Computed values

When a surface Rh atom (bonded to 9 Rh, and to Ga of the adsorbate; level with the adsorbate-free surface's top heavy atom; one of 2 alike) beside reacted GaEt3 (split into C2H5Ga (on Rh) and 2 × C2H5 (on Rh)) on bare (111)-oriented rhodium surface (1.01 nm⁻² coverage) is calculated with RPBE ΔSCF on r²SCAN+rVV10 geometries (remark: its lab check passed, but had no case like this; other products may be lower), the core-level Rh 3d5/2 binding energy (from the Fermi level, calibrated to one measured line) is 306.86 eV and the core-level Rh 3d5/2 binding-energy shift (relative to the substrate's own line) is -0.36 eV.